Calculated properties

formula & case & theory & remark & specific resistance added to the clean boundary's [fΩ m²] & specific resistance [fΩ m²] & mean electron reflection probability [%] & Landauer conductance per area [×10¹⁵ S/m²] \\
\hline
Ti solute at the fcc Ir Σ5 (001) twist boundary & on Ir sites, solute coverage 2.71 atoms/nm² & r2SCAN + Landauer transport & this method missed its lab check on pure metals' clean boundaries; may not be converged & 0.164 & 0.768 & 60.9 & 0.7929 \\
zinc at a Σ7 (321)[1̄11] symmetrical tilt grain boundary in face-centered cubic copper & on Cu sites, solute coverage 1.05 atoms/nm² & r2SCAN + Landauer transport & this method missed its lab check on pure metals' clean boundaries; may not be converged & -0.011 & 0.146 & 14.3 & 0.9811 \\